formula; symmetry; system; method; minimum Re–Re nearest-neighbor distance [Å]; minimum Re–Rh nearest-neighbor distance [Å]; minimum Rh–Rh nearest-neighbor distance [Å]
cubic Rh (rhodium metal); #225; rhenium atoms randomly occupying rhodium lattice sites, 2.9 defects per 100 lattice sites; DFT-PBEsol; 2.68; 2.62; 2.63